Computed values

Within r2SCAN, Sc₄FeAl₃ (P4/mmm, #123) is found to have an rms Fermi velocity of 3.79 10⁵ m/s, a ħω_p,a of 3.57 eV, a b-axis plasma energy ħω_p of 3.57 eV and an intraband plasma frequency for c-axis polarisation of 2.70 eV. the (213̄1) Sc₂TaB₆ surface (P6/mmm, #191) was studied in r²SCAN+rVV10, where its surface energy equals 3.4 J m⁻². Nb2WB2 (P4/mbm) was studied in r2SCAN, where its calculated band gap E_g equals 0.0 eV. TiNb₃C₄ (R3̄m, #166) was studied in r2SCAN, where its incompressibility equals 299 GPa. Al₂SnI₈ (C2/m, #12) was studied in HSE06, where its calculated minimum direct energy gap equals 3.45 eV. CeRu₂CP (Cmcm, #63) was studied in r²SCAN+rVV10 (remark: the magnetic order is undecided), where its net magnetic moment μ equals 0.0 Bohr magnetons per atom. the (210) Fe₂IrGa surface (F4̄3m, #216) was studied in r²SCAN+rVV10, where its surface energy equals 2.5 J m⁻². ScTi₃N₄ (Cmmm, #65) was studied in r2SCAN, where its E_surf for the lowest-energy termination of the most easily formed face in the N-rich limit equals 1.27 J m⁻² and its work function Φ for the most stable facet and termination at the N-rich limit equals 2.24 eV. AgInGeS₄ (I4̄, #82) was studied in r²SCAN+rVV10, where its area-averaged γ of the equilibrium crystal shape (ECS) equals 0.61 J m⁻², its percentage area of the main crystallographic form in the equilibrium habit equals 28 %, its flatness of the crystal's equilibrium form equals 1.647, its Wulff shape elongation equals 1, its degree of sphericity of the equilibrium crystal habit equals 0.91 and its 5 nm particle formation energy equals -0.368 eV atom⁻¹. the (211) Ti₂Si surface (I4/mcm, #140) was studied in LDA, where its E_vac − E_F equals 4.4 eV. the (201) La₈Sc₇SbO₂₄ surface (P1̄, #2) was studied in r2SCAN, where its surface energy equals 0.9 J m⁻². Within HSE06, cesium dithionate (P6₃mc, #186) is found to have a calculated minimum direct energy gap of 7.05 eV. Within HSE06, melilite-type Sr₂MgGe₂O₇ is found to have a calculated minimum direct energy gap of 5.60 eV, a calculated band gap including spin-orbit coupling of 5.50 eV, a ρ of 4.24 g/cc and a signed distance to the hull of all other phases (positive above) of -18 meV per atom. Pb₂VO₂(SeO₃)₂Cl (P2₁, #4) was studied in G0W0 with spin-orbit coupling, where its calculated band gap E_g equals 3.3 eV. In the lab, Pb2VO2(SeO3)2Cl (monoclinic) shows a band gap of 2.41 eV. the (100) Cs₂Sn₂O₃ surface (Pnma, #62) was studied in r2SCAN, where its surface energy equals 0.1 J m⁻². A neutral Te vacancy in Ge3TeSe2 (P-3m1) was studied in r²SCAN+rVV10, where its total magnetic moment change ΔM upon vacancy formation equals 0.00 Bohr magnetons. Ta₄MoC₄ (I4/m, #87) was studied in PBEsol, where its atomic volume equals 12 Å3/atom. Within r2SCAN, Sc₃Sb₂Te (I4/mmm, #139) is found to have a net magnetic moment μ of 0.0 Bohr magnetons per atom. Within r2SCAN, Sc₂GeTe (P6₃/mmc, #194) (no spin) is found to have an atomic volume of 23 Å3/atom. Ca₈Ge₇PO₂₄ (P1̄, #2) was studied in r²SCANh, where its ρ equals 5.02 g/cc and its signed distance to the hull of all other phases (positive above) equals 176 meV per atom. SrTiN₂ (P4/nmm, #129) was studied in r2SCAN, where its formation energy of the most stable exchange antisite pair equals 4.40 eV. Within r2SCAN, Ir₄Al₃Si (I4/mmm, #139) is found to have a net magnetic moment μ of 0.0 Bohr magnetons per atom. Within r2SCAN, La8Ir24ZnGa15 (Cmm2) is found to have an incompressibility of 183 GPa. The (100) surface of HfZn (Pm-3m) was studied in r2SCAN, where its surface energy equals 2.1 J m⁻².